Simulation summary

## OH-terminated α-cristobalite SiO2(101) with 4.9 single Si-OH groups per nm², gain peak (mostly the antisymmetric C-H stretch of CH3 bonded to O) in the infrared difference spectrum (after less before, reacting groups only, field normal to the surface, 20 cm-1 line width) of the step O-H* + Hf(MeCp)2Me(OMe) → O-Hf(MeCp)2(OMe)* + CH4, cell covering 1.6 square nanometres
r²SCAN+rVV10 results
remark: such values missed their lab check in r2SCAN+rVV10; the product may have lower forms
harmonic frequency: 3051 cm^-1

## step in which adsorbed CH2CH(CH2)O and adsorbed O react to give adsorbed CH2CH(CH)O and adsorbed OH on Mo(321)
rev-vdW-DF2 results
breaking C-H bond distance at the TS: 1.63 angstrom
H-O bond length in the transition state (forming bond): 1.29 angstrom
transition-state imaginary-mode wavenumber with immobile slab atoms, sign dropped: 1537 cm^-1
total net Bader charge of the adsorbed species in the TS geometry: -2.48 e
zero-point energy correction to the forward activation energy: -0.14 eV